Simulation summary

crystal	system	functional	remark	binding energy of occupied level 7 (counted from the highest, with levels of like energy grouped) [eV]	binding energy of occupied level 8 (counted from the highest, with levels of like energy grouped) [eV]	binding energy of occupied level 9 (counted from the highest, with levels of like energy grouped) [eV]	binding energy of occupied level 10 (counted from the highest, with levels of like energy grouped) [eV]	binding energy of occupied level 11 (counted from the highest, with levels of like energy grouped) [eV]	binding energy of occupied level 12 (counted from the highest, with levels of like energy grouped) [eV]
gaseous NEt	name: ethylnitrene	G0W0@ωB97X-D3(BJ)//ωB97X-D3(BJ)	not checked against measurements	14.9	15.7	16.2	16.8	19.1	20.2